Calculated properties

According to GGA-PBEsol, a hydrogen–rhenium defect pair (H_i–Re_W) in 2H-WSe2 (2H polytype, at the measured lattice, charge 0, C2v symmetry, local vibrational mode: the highest of 3, an asymmetric W-H-W stretch) has an ω_harm of 1389 1/cm.
According to r²SCAN+rVV10, the band of the rock of NH2 bonded to Si (the 2nd highest in wavenumber of 3 such; one mode per cell) at the reacting site after the step N-HfCl(NH2)2* + NH3 → N-Hf(NH2)3* + HCl (earlier: HfCl4 binds at N-H and loses Cl as HCl, then NH3 replaces the grafted group's Cl with NH2, releasing HCl (twice)) on NH2/NH-terminated β-Si3N4(0001) (6.0 NH2 nm⁻², 6.0 NH nm⁻²) (1.5 nm² cell) (remark: such values missed their lab check in r2SCAN+rVV10; the product may have lower forms) has a harmonic vibrational wavenumber ν̃ of 924 1/cm.
At the rev-vdW-DF2 level, the band of the bend of CH bonded to two C and Hf (mixed with the C-C stretch of CH bonded to two C and Hf; the 4th highest in wavenumber of 6 such; 2 modes per cell) at the reacting site before the step O-Hf(C5H5)(NMe2)(OH)* + H2O → O-Hf(C5H5)(OH)2* + HNMe2 (earlier: HfCp(NMe2)3 binds at O-H and loses NMe2 as HNMe2, then H2O replaces the grafted group's NMe2 with OH, releasing HNMe2) on α-cristobalite SiO2(101) with 4.9 single silanols per nm² (1.6 nm² cell) (remark: such values missed their lab check in r2SCAN+rVV10) shows an intensity-weighted mean harmonic frequency of 1005 1/cm.
According to HSE06 at r²SCAN's lattice, a vacancy of C next to interstitial H in 3C-SiC in F-43m (3C polytype, charge +1, Cs but nearly C2v symmetry, local vibrational mode: the 2nd highest of 2, a bend or wag of H across its bonds to Si and Si) (remark: may lie within the host's longitudinal optical band) has a harmonic wavenumber for a supercell of 90 lattice sites with single-k-point sampling of 1008 1/cm.
At the r²SCAN+rVV10 level, a gain peak (mostly the C-H stretch of CH3 bonded to N; the higher in wavenumber of 2 such) in the infrared difference spectrum (after less before, reacting groups only, field normal to the surface, 20 cm-1 line width) of the step Ge-H* + Hf(NEtMe)4 → Ge-NEtMe* + HfH(NEtMe)3 on Ge(100)-(2×1), with one H on each dimer atom (1.3 nm² cell) (remark: the product may have lower forms) shows a harmonic vibrational wavenumber ν̃ of 3030 1/cm.
According to r²SCAN+rVV10, the band of the antisymmetric deformation of CH3 bonded to Al (2 modes per cell) at the reacting site after the step O-H* + O-AlMe2* → (O)2AlMe* + CH4 (earlier: AlMe3 monomer binds at O-H and loses Me as CH4) on a-InGaZnO4 surface at a coverage of 6.9 OH/nm² (1.2 nm² cell) (remark: such values missed their lab check in r2SCAN+rVV10; one small patch, and a learned potential made the glass; noisy force constants; the product may have lower forms) has an intensity-weighted mean harmonic frequency of 1436 1/cm and a harmonic wavenumber after deuteration (H → D) of 1037 1/cm.
According to rev-vdW-DF2, the band of the antisymmetric Si-Cl stretch of Cl bonded to Si (one mode per cell) at the reacting site after the step SiHCl3(g) → SiHCl2* + Cl* (at the two atoms of one dimer (bare Si and bare Si)) on Si(001)-(2×1) slab with the remaining surface sites passivated by chlorine (2.4 nm² cell) (remark: the product may have lower forms) has a harmonic vibrational wavenumber ν̃ of 563 1/cm.
At the GGA-PBEsol level, the band of the in-plane vibration of H bonded to three Mo (the higher in wavenumber of 2 such; one mode per cell) at the reacting site before the step Et* + H* → C2H6 (earlier: C2H6 dissociates at a bond to H) on bare Mo(110) surface (1.1 nm² cell) (remark: such values missed their lab check in r2SCAN+rVV10) shows a harmonic vibrational wavenumber ν̃ of 886 1/cm.
According to HSE, a tantalum–nitrogen defect pair (Ta_W–N_S) in tungstenite (WS2) in P6_3/mmc, no. 194 (2H polytype, at the measured lattice, charge -1, Cs symmetry, local vibrational mode: the highest of 4) has an ω_harm of 627 1/cm.
At the HSE06 at r²SCAN's lattice level, a vacancy–nitrogen defect pair (V_Sc–N_O) in cubic Sc2O3 in Ia-3, no. 206 (charge +4, C1 symmetry, local vibrational mode: the 3rd highest of 5 found about its light atoms, mostly of atoms other than the defect's N) (remark: its lab check passed, but had no case like this) shows an ω_harm of 1136 1/cm.
According to GGA-PBEsol, the band of the rock of CH3 bonded to In (4 modes per cell) at the reacting site after the step InMe3 → InMe2* + Me* on Ru(0001) covered by a quarter monolayer of hcp-hollow O in a (2×2) structure (1.0 nm² cell) (remark: such values missed their lab check in r2SCAN+rVV10; another conformer than in r2SCAN+rVV10; the product may have lower forms) has an intensity-weighted mean harmonic frequency of 736 1/cm.
According to GGA-PBEsol, the band of the umbrella of GeH3 bonded to Si (2 modes per cell) at the reacting site after the step Ge2H6(g) → GeH3* + GeH3* (at the two atoms of one dimer (bare Si and bare Si)) on otherwise H-saturated 2×1 Si0.5Ge0.5(001) surface (2.5 nm² cell) (remark: the product may have lower forms) has an intensity-weighted mean harmonic frequency of 734 1/cm.